Computed values

RuZr$_{6}$O in P$\bar{1}$ | r2SCAN | formation energy -0.89 eV atom⁻¹
Ga$_{6}$Se in Pmna | r2SCAN | formation energy -0.14 eV atom⁻¹
WRh$_{2}$O$_{6}$ in Pbcn | r2SCANh | formation energy -1.41 eV atom⁻¹
Fe$_{2}$Mn$_{2}$Sm$_{2}$Ba$_{2}$O$_{11}$ in P$\bar{4}$2m | r2SCAN | formation energy -2.66 eV atom⁻¹
SnBaGe in P$\bar{3}$m1 | r2SCAN | formation energy -0.65 eV atom⁻¹
Zn$_{3}$PtPdIrCoCr in P4/nmm | r2SCAN | formation energy -0.32 eV atom⁻¹
Mo$_{2}$SrO$_{4}$ in P4/mmm | r2SCAN | formation energy -2.31 eV atom⁻¹
CuY$_{3}$As$_{2}$O$_{2}$ in Pnma | r2SCAN+rVV10 | formation energy -2.24 eV atom⁻¹
MoTc2 in I4/mmm, no spin | r2SCAN | formation energy 0.12 eV atom⁻¹
SrMn3HfN5 in Cmcm | r2SCAN | formation energy -0.95 eV atom⁻¹
PdFeBi$_{2}$O$_{6}$ in P$\bar{1}$ | r2SCAN+U+rVV10 | formation energy -1.13 eV atom⁻¹
CrNbRuSe6 in Pc | r2SCAN+rVV10 | formation energy -0.70 eV atom⁻¹